First-principles data

| crystal | symmetry | method | result |
|---|---|---|---|
| WHf4C5 | Immm | PBEsol | ρ 13.50 g/cm3; average distance from each atom to its closest neighbor 2.256 angstrom; a-axis lattice constant 3.215 angstrom; cell parameter along the b axis 4.554 angstrom; c lattice constant 16.09 angstrom; mean Hf–neighbor distance (6 nearest neighbors) 2.285 angstrom |
| Ta2SeS3 | P3m1 | PBE+D3(BJ) | ρ 7.762 g/cm3; average distance from each atom to its closest neighbor 2.488 angstrom; a-axis lattice constant 3.357 angstrom; c lattice constant 11.77 angstrom; mean Se–neighbor distance (3 nearest neighbors) 2.589 angstrom; mean S–neighbor distance (3 nearest neighbors) 2.468 angstrom |
| Al12Zr3Hf | Amm2 | r2SCAN | ρ 4.709 g/cm3; average distance from each atom to its closest neighbor 2.822 angstrom; a-axis lattice constant 5.650 angstrom; cell parameter along the b axis 5.651 angstrom; c lattice constant 17.14 angstrom; mean Zr–neighbor distance (12 nearest neighbors) 2.898 angstrom |
| HfZrO4 | Pmmm | PBEsol | ρ 7.369 g/cm3; average distance from each atom to its closest neighbor 2.082 angstrom; a-axis lattice constant 3.220 angstrom; cell parameter along the b axis 6.833 angstrom; c lattice constant 6.835 angstrom; mean Zr–neighbor distance (6 nearest neighbors) 2.093 angstrom |
| AlB3P4 | P-43m | r2SCAN | ρ 2.745 g/cm3; average distance from each atom to its closest neighbor 2.060 angstrom; a-axis lattice constant 4.804 angstrom; mean B–neighbor distance (4 nearest neighbors) 2.036 angstrom; mean Al–neighbor distance (4 nearest neighbors) 2.229 angstrom |
| SnTiSi2O8 | P3m1 | PBEsol | ρ 2.264 g/cm3; average distance from each atom to its closest neighbor 1.655 angstrom; a-axis lattice constant 5.669 angstrom; c lattice constant 9.242 angstrom; mean Si–neighbor distance (4 nearest neighbors) 1.620 angstrom; mean Sn–neighbor distance (4 nearest neighbors) 1.897 angstrom |
| Bi2Sb2STe3Se2 | Pm | PBE+D3(BJ) | ρ 6.894 g/cm3; average distance from each atom to its closest neighbor 2.870 angstrom; a-axis lattice constant 7.250 angstrom; cell parameter along the b axis 4.176 angstrom; c lattice constant 10.15 angstrom; conventional unit cell angle β 104.6 degrees |
| PbSnSe2 | P4/mmm | PBEsol | ρ 7.331 g/cm3; average distance from each atom to its closest neighbor 3.014 angstrom; mean Pb–neighbor distance (6 nearest neighbors) 3.015 angstrom; mean Sn–neighbor distance (6 nearest neighbors) 3.015 angstrom |
| NiV3ScN5 | Amm2 | PBEsol | ρ 3.699 g/cm3; average distance from each atom to its closest neighbor 1.810 angstrom; a-axis lattice constant 3.131 angstrom; cell parameter along the b axis 9.766 angstrom; c lattice constant 9.588 angstrom; mean V–neighbor distance (3 nearest neighbors) 1.820 angstrom |
| KCsF2 | P4/mmm | r2SCAN | ρ 3.678 g/cm3; average distance from each atom to its closest neighbor 2.866 angstrom; mean Cs–neighbor distance (6 nearest neighbors) 2.873 angstrom; mean K–neighbor distance (6 nearest neighbors) 2.873 angstrom |
| Mg6AsP3 | R-3m | PBEsol | ρ 2.381 g/cm3; average distance from each atom to its closest neighbor 2.593 angstrom; a-axis lattice constant 8.585 angstrom; c lattice constant 10.28 angstrom; mean P–neighbor distance (6 nearest neighbors) 2.593 angstrom; mean As–neighbor distance (6 nearest neighbors) 2.662 angstrom |
| PtSe | P42/m | PBEsol | ρ 11.69 g/cm3; average distance from each atom to its closest neighbor 2.430 angstrom; a-axis lattice constant 6.709 angstrom; c lattice constant 6.917 angstrom; mean Pt–neighbor distance (4 nearest neighbors) 2.440 angstrom |